DFT results

crystal, symmetry, case, observed, method, remark, result
NbFeGe, Pnma, "(001) surface, 10.5 Å film", -, HSE, -, DOS within ~0.2 eV of E_F 0.374 states/eV per atom; spin polarization around the Fermi energy -5.58 %; highest spin magnetic moment among all atomic sites 3.096 μ_B
Sn2NaKCl6, R3, "neutral tin-site vacancy (3-fold site), supercell size: 30 atoms", -, GGA-PBEsol, doubtful, calculated maximum gap around the Fermi energy 1.756 eV
CuNiSb2(10-10), P-3m1, 7.0 Å thin film, -, r²SCAN, -, surface energy σ 0.7 J m-2
Ga7As2Sb5, Cm, "neutral antimony on the gallium site (site 6 of 7), vs. pure elements, 42 atoms/cell", -, MACE-MPA-0 (machine-learned potential), -, defect formation energy 1.0 eV
tau-AlMn, -, "iron substitutional on aluminum, 1/16 substitution", -, PBEsol+DMFT, -, largest long-lived d-shell local moment in the paramagnetic state 2.557 μ_B; largest instantaneous d-shell magnetic moment 2.970 μ_B
magnetite (Fe3O4), Fd-3m, -, "ordered moment 3.7 μB (powder, for Fe, 298 K, B (octahedral) site, room temperature uncertain)", WC, -, DOS within ~0.4 eV of E_F 0.893 states/eV per atom; spin polarization around the Fermi energy -26.64 %; highest spin magnetic moment among all atomic sites 3.544 μ_B
SnCoFe2N, P4/mmm, "neutral cobalt on the tin site, supercell size: 30 atoms", -, r²SCAN, -, DOS within ~0.4 eV of E_F 0.612 states/eV per atom; spin polarization around the Fermi energy -42.65 %; net spin magnetisation per cell 32.03 μ_B; highest spin magnetic moment among all atomic sites 2.438 μ_B
Ge7S3Se4, Cm, "neutral interstitial hydrogen atom, vs. pure elements, 42 atoms/cell", -, MACE-MPA-0 (machine-learned potential), -, defect formation energy 0.7 eV
ordered Mg0.5Zn0.5Se, I-42d, "indium substitutional on magnesium, 1/8 substitution", -, HSE, doubtful: it includes the strain energy of another functional's geometry, ΔE_sub 2.7 eV
Al2AsBi(110), I-42d, 10.6 Å thin film, -, HSE, -, avg. NN distance r_NN 2.521 Å; extent of the slab's atomic coordinates along the surface normal 9.168 Å; minimum interatomic distance 2.417 Å
PtLaMg2(010), Cmcm, 10.3 Å thin film, -, HSE, -, DOS within ~0.2 eV of E_F 0.507 states/eV per atom
1T-SnSe2, -, "copper substitutional on tin, 1/9 substitution", -, DFT-LDA, doubtful, net spin magnetisation per cell 0.127 μ_B; highest spin magnetic moment among all atomic sites 0.024 μ_B
In3NP2, Cm, "arsenic substitutional on nitrogen (site 2 of 2), 1/6 substitution", -, GGA-PBEsol, doubtful: it relaxed to a cell whose proportions differ from the given one's by over 8%, calculated energy of the lowest unoccupied state relative to the highest occupied state 0.000 eV
Pd9V2Y, P4/mmm, -, -, r²SCAN, doubtful, DOS within ~0.4 eV of E_F 0.722 states/eV per atom; spin polarization around the Fermi energy 42.71 %
La8SiBi5, I-4, "neutral interstitial helium atom, supercell size: 28 atoms", -, BEEF-vdW, -, DOS within ~0.4 eV of E_F 0.936 states/eV per atom
Zr3Zn3N, Fd-3m, "Al substituting for Zn (12-fold site), 1 in 12", -, r²SCAN+rVV10, -, ΔE_sub -0.4 eV
Ti10Ge7, P-31m, "tantalum substitutional on titanium (site 2 of 3), 1/20 substitution", -, HSE03, -, DOS within ~0.4 eV of E_F 0.532 states/eV per atom
Sn3Zr2Se10, C2/m, "two-dimensional structure, number of layers: 1", -, rVV10, -, E_vac − E_VBM 6.0 eV
MgZrGa2, P4/mmm, "neutral Ga vacancy, 32-atom cell", -, GGA-PBEsol, -, DOS within ~0.4 eV of E_F 0.332 states/eV per atom
CoZnSb, F-43m, -, -, PBEsol+DMFT, -, largest long-lived d-shell local moment in the paramagnetic state 0.207 μ_B; largest instantaneous d-shell magnetic moment 1.329 μ_B
Hf3NaO6, Cm, -, -, SevenNet-0 (machine-learned potential), -, Voigt–Reuss–Hill shear modulus 41.59 GPa; Young's modulus E in the Hill approximation 113.0 GPa; max. Γ phonon freq. (computed cell) 443.3 1/cm; Hill-averaged Poisson ratio 0.358; v_L (polycrystal) 4.729 km/s; polycrystalline transverse sound velocity 2.226 km/s
TiAl3-type InPd3, -, "titanium substitutional on palladium (site 2 of 2), 1/24 substitution", -, HSE, doubtful: it includes the strain energy of another functional's geometry, ΔE_sub -0.4 eV
Ti4C3Bi(11-20), R-3m, 7.9 Å thin film, -, HSE12, -, work function φ 3.6 eV
Ga2Ru2LaB, P4/mmm, "neutral gallium-site vacancy, supercell size: 24 atoms", -, GGA-PBEsol, -, DOS within ~0.4 eV of E_F 0.469 states/eV per atom
LaCN2F(100), Cmcm, 5.8 Å thin film, -, r²SCAN+SOC, -, EA 1.6 eV
akimotoite (MgSiO3), R-3, "Cr substituting for Si, 1 in 8", -, mBEEF, -, net spin magnetisation per cell 2.001 μ_B; highest spin magnetic moment among all atomic sites 2.113 μ_B
LaScNiS3, P21/m, "neutral Ni vacancy, 24-atom cell", -, r²SCAN, -, average outward movement of the atoms coordinating the defect site 0.007 Å; largest atomic shift in the host crystal 0.100 Å
Ir2Rh, I41/amd, "(001) surface, 17.2 Å film", -, GGA-PBEsol, -, work function φ 5.4 eV
CuSr2P2O8(001), C2/m, 6.3 Å thin film, -, PBEsol+SOC, not the ground state, highest spin magnetic moment among all atomic sites 0.591 μ_B; largest absolute orbital contribution to an atom's magnetic moment 0.031 μ_B
Li2Ba2SbBi, P-6m2, "Zn substituting for Li (next to 3 Bi), 1 in 8", -, GGA-PBEsol, -, calculated energy of the lowest unoccupied state relative to the highest occupied state 0.000 eV
NiCo2Rb2S4, Fmmm, "palladium substitutional on nickel, 1/4 substitution", -, PET-OMat-S (machine-learned potential), -, ΔE_sub 0.1 eV
BiBaO3, P-1, "selenium substitutional on bismuth (site 2 of 2), 1/6 substitution", -, GGA-PBEsol, -, lattice parameter a 6.091 Å; length of lattice vector b 6.093 Å; c lattice constant 6.124 Å; relative change in volume per atom -1.589 %